Computed values

the reaction CH3C(O)NC* → CH3CO* + CN* on Ru(0001)
functional: rev-vdW-DF2
remark: this method missed its lab check
activation energy from the adsorbed reactant: 0.93 eV